DFT results

Task: estimate the r2SCAN result for neutral V_Te (site 3 of 3) in Cd₂S₃Te₃Zn₄ (P3m1, #156) (simulation box of 48 atoms).
Answer: average outward displacement of the defect's nearest neighbors -0.300 angstrom and largest atomic shift in the host crystal 0.551 angstrom

Q: What does r2SCAN give for AlC₂Ta₂Zr₃ (P3m1, #156)?
A: The average volume per atom is 17 A^3/atom.

Task: estimate the LDA result for neutral Snᵢ in GeSi₂Sn₃ (I4̄m2, #119) (30-atom supercell, referenced to the pure elements) (remark: doubtful: it includes the strain energy of another functional's geometry).
Answer: formation energy 2.5 eV

Task: estimate the r2SCAN result for AgCa₂GaSe₄ (I4̄2m, #121).
Answer: hole conductivity effective mass (directional harmonic mean) 2.135 m_0, GH 5.51 GPa, Young's modulus (Voigt–Reuss–Hill average) 15.84 GPa, second-order elastic constant C11 46.97 GPa, second-order elastic constant C12 39.23 GPa and second-order elastic constant C13 38.68 GPa

Q: What does r2SCAN give for Sn_Bi in BiF₅Ni (C2/c, #15) (1 out of 4) (remark: not the ground state)?
A: The lattice constant a is 9.084 angstrom, the unit cell dimension b is 6.593 angstrom, the c is 7.645 angstrom, the average distance from the impurity site to the 7 nearest atoms is 2.233 angstrom and the relative variation of the volume per atom is -2.473 %.

Q: What does r2SCAN give for the CrW (001) surface (Imma, #74) (8.5 Å thin film)?
A: The calculated VBM–CBM gap is 0.0 eV.

Q: What does PBEsol give for Na_Sr in scheelite-type MoO₄Sr (I4₁/a, #88) (1 out of 8) (remark: doubtful: the moment doesn't fit the electron count, so bands are partly filled on this k-mesh)?
A: The net spin magnetization integrated over the cell is 0.562 μB and the maximum spin magnetic moment on a single atom is 0.032 μB.

Q: What does HLE16 give for CdO₃V (Pnma, #62)?
A: The maximum spin magnetic moment on a single atom is 1.312 μB.

Q: What does r2SCAN give for CoPdNi2 (I-4m2)?
A: The lattice constant a is 3.589 angstrom and the c is 7.319 angstrom.

Q: What does r2SCAN give for the AsBr₆Fr₂Na (110) surface (Fm3̄m, #225) (7.8 Å thin film)?
A: The specific surface energy is 0.1 J m-2.

Q: What does r2SCAN give for B₈C₄S₃Se (C2, #5)?
A: The average volume per atom is 9 A^3/atom.

Q: What does r2SCAN give for Pb_Mo in MoNi₂Ru₂ (I4mm, #107) (1 out of 5)?
A: The lattice constant a is 2.670 angstrom, the c is 18.30 angstrom, the average distance from the impurity site to the 12 nearest atoms is 2.792 angstrom and the relative variation of the volume per atom is 2.355 %.

Task: estimate the MACE-MPA-0 (machine-learned potential) result for GePt₄Si₂SnZr₄ (Pm, #6).
Answer: vt (polycrystal) 2.447 km s⁻¹ and Debye temperature from elastic constants 301.5 K

Task: estimate the r2SCAN result for neutral V_Y in Al₂LaY (Fm3̄m, #225) (32-atom supercell, referenced to the pure elements) (remark: doubtful).
Answer: formation energy 2.4 eV

Q: What does PBEsol give for a (001)-oriented slab of MoTa₃ (slab thickness ca. 11 Å, Miller indices {332} in the underlying cubic lattice, Hf substitution at the outermost Ta positions)?
A: The mean nearest-neighbor separation is 2.698 angstrom, the thickness between the outermost atoms is 10.21 angstrom and the distance from a substituted site to the nearest host atom in the film is 2.775 angstrom.

Q: What does PBEsol give for Al₂SSe₂ (Imm2, #44)?
A: The electron band mass is 0.37 m_0.

Task: estimate the PBEsol result for La2AgIn3 (P3m1).
Answer: K0 61 GPa

Q: What does PET-OMAD-S (machine-learned potential) give for the Ba₂CaO₆Re (100) surface (I4/m, #87) (11.8 Å thin film)?
A: The specific surface energy is 0.9 J m-2.

Q: What does PBEsol give for HfMoSi (Pnma)?
A: The D(E) averaged from about 0.4 eV below to about 0.4 eV above EF is 0.451 states/eV per atom.

Task: estimate the HSE12s result for the (101) surface of Rh5Zn (P4/mmm) (13.1 Å film) (remark: doubtful: it includes the strain energy of another functional's geometry).
Answer: specific surface energy 2.3 J m-2

Q: What does HSE06 give for MnTi₂V₂ (I4/mmm, #139) (remark: doubtful: it includes the strain energy of another functional's geometry)?
A: The ΔHf is 0.2 eV/atom.

Q: What does TPSS give for a neutral Al vacancy (site 1 of 2) in CdAl2SnO6 (R3) (40-atom cell)?
A: The net spin magnetization integrated over the cell is 2.999 μB and the maximum spin magnetic moment on a single atom is 0.435 μB.

Task: estimate the r²SCAN+rVV10 result for the AlRu₄Ta₃ (112̄0) surface (R3̄m, #166) (6.6 Å thin film).
Answer: vacuum work function 4.8 eV

Q: What does LDA give for Sn_Mg (4-fold site) in β′-Mg₉Si₅ (1 out of 18) (remark: doubtful: it includes the strain energy of another functional's geometry)?
A: The substitutional energy is 1.1 eV.